Within r2SCAN+rVV10, HCl on an amorphous InGaZnO4 film surface with [OH] = 6.9 nm⁻² (molecular adsorption, coverage 0.86 nm⁻²) (remark: one small patch, and a learned potential made the glass; the surface is metastable, as it has a lower form; at best metastable, as a reacted form is lower in r2SCAN+rVV10) is found to have a Q_Bader(adsorbate), net of 0.00 e and an adsorbate-induced shift of the vacuum level of -0.29 eV.

Within r2SCAN+rVV10, the reaction Co* + HCOOH(g) → Co(HCOO)* + 0.5 H2(g) at the added Co atom (originally bonded to 3 Co) on adatom on Co(0001) (simulation cell with a 1.31 nm² cross-section parallel to the surface) (remark: not checked against measurements; a state may be metastable) is found to have a reaction energy of the ligand's uptake of -1.76 eV.